{"formula": "α-cristobalite SiO2(101) with 4.9 single silanols per nm²", "case": "band of the bend of OH bonded to Si (the 2nd highest in wavenumber of 3 such; one mode per cell) at the reacting site before the step Mg-O-H* + HfCl4 → Mg-O-HfCl3* + HCl (earlier: MgCp2 binds at O-H and loses Cp as CpH, then H2O replaces the grafted group's Cp with OH, releasing CpH), 1.6 nm² cell", "xc": "DFT-PBEsol", "remark": "such values missed their lab check in r2SCAN+rVV10; other bonds also changed, which the equation doesn't show", "harmonic wavenumber [cm-1]": 1007}